initially unpassivated InP(110) with iodine adsorbed to an areal density of 8.2 atoms/nm², 1.47 nm² cell by RPBE//r²SCAN+rVV10 (remark: a rebuilt layer, which a real surface needn't reach; r2SCAN+rVV10 missed its lab check on level shifts) -> E_vac(modified) − E_vac(unmodified), each relative to the potential deep in the slab 1.50 eV
amorphous In-Ga oxide (In:Ga = 2:1), O atom (bonded to 2 In and 1 Ga; 3.16 Å from the defect) at interstitial H (charge -1; as a hydroxyl; nearest metals Ga at 2.4 Å, In at 2.7 Å, In at 2.8 Å, Ga at 2.8 Å and In at 3.0 Å) by r2SCAN meta-GGA (remark: such values missed their lab check; a learned potential made the glass; it may ionize in a larger cell; metals trap two of the electrons, and in HSE06 such forms are almost never as stable as charge +1) -> ¹⁷O quadrupole coupling constant (C_Q) 3.44 MHz, EFG asymmetry parameter η 0.10
layered hexagonal (held flat) GaN with Ca on 8.33% of the cation sites and Zr on 8.33% of the cation sites, clamped to the wurtzite phase's (0001) plane at -2% biaxial strain, one quasi-random Ga40Ca4Zr4N48 cell by DFT-LDA (remark: not checked against measurements) -> energy referenced to the wurtzite film 528.0 meV per formula unit
otherwise chlorine-terminated Si(001)-2×1 surface, reaction GeH3SiH3(g) → GeH2SiH3* + H* (dissociative adsorption) at the two atoms of one dimer (bare Si and bare Si), 2.36 nm² cell by r²SCAN+rVV10 (remark: this method missed its lab check on barriers) -> E(TS) − E(adsorbed reactants) 0.33 eV, transition state energy E_TS referenced to the non-interacting reactants -0.46 eV, E_a (reverse) 2.17 eV